formula; space group; case; theory; remark; ²⁷Al CQ [MHz]; atomic spin population (Voronoi partitioning) [electrons]
wurtzite AlN; P63mc; Fe on Al's site, charge -1, spin 2, about Cs symmetry, nucleus: Al with 4 N at 1.84 to 1.91 Å, 3.1 Å from the atom with the most spin, mean of 2 alike; PBEsol on HSE06 geometries; not a gapped ground state in this method; -4.13; 0.013